First-principles data

Within DFT-r2SCAN, V₃BrCl₅ in No. 8 is found to have a FM stabilisation energy against the most favourable competing order of -13 meV per magnetic atom.

LiCu₂AuF₈ in No. 2 was studied in DFT-r2SCAN, where its FM stabilisation energy against the most favourable competing order equals -43 meV per magnetic atom.